First-principles data

With OFR2, we obtain for the neutral lanthanum vacancy (site 3 of 3) in La3Ti4O12 (Amm2) (38-atom supercell) a density of states within about 0.4 eV of the Fermi level of 0.438 states/eV per atom.

Calculations on a pyrite-type platinic oxide(001) slab (d_slab = 9.8 Å) with r2SCAN yield an electron affinity of 6.5 eV.